Q: What does r2SCAN give for a Zn atom (bonded to 4 O; 3.72 Å from the defect) at an O vacancy (charge 0; the missing O was bonded to 2 In and 2 Zn; nearest metals In at 1.2 Å, Zn at 2.0 Å, In at 2.5 Å, Zn at 2.7 Å and Zn at 3.6 Å) in amorphous In-Zn oxide (In:Zn = 1:5) (remark: such values missed their lab check; a learned potential made the glass)?
A: The QCC C_Q for Zn-67 is 8.8 MHz and the electric field gradient asymmetry parameter is 0.88.

Q: What does LAK on r²SCAN geometries give for a Zn atom (bonded to 4 O; 3.84 Å from the defect) at interstitial H (charge -1; as a hydroxyl; nearest metals Zn at 2.5 Å, Zn at 2.5 Å, Zn at 2.6 Å, Zn at 2.6 Å and Zn at 2.9 Å) in a-Ga-Zn-O (cation ratio Ga:Zn = 1:5) (remark: such values missed their lab check; a learned potential made the glass; it may ionize in a larger cell; metals trap two of the electrons, and in HSE06 such forms are almost never as stable as charge +1; includes a lasting rearrangement of the glass; the sign means little, as η is near 1)?
A: The QCC C_Q for Zn-67 is -16.8 MHz.